Calculated properties

## an O vacancy with added N near the interface of amorphous HfO2 on amorphous InGa3Zn2O8, 1.0 Å into the amorphous HfO2 from interface 1
r2SCAN results
remark: one site in one model; includes a wider rearrangement of the stack; a lower structure may be missing; the defect moves or rebonds away from this site; not checked against measurements
passivation reaction energy referenced to N2 molecules, with the Fermi level at mid-gap of amorphous InGa3Zn2O8 (negative = exothermic): 0.55 eV
reaction energy of passivation by NH3 with release of 3/2 H2, Fermi level at midgap of amorphous InGa3Zn2O8 (negative = exothermic): 1.54 eV